First-principles data

LaTeO4F (C2/m), neutral O vacancy (site 1 of 3), 28-atom cell
functional: HSE06
calculated widest gap in the density of states around EF: 4.244 eV
calculated HOMO-LUMO gap: 4.244 eV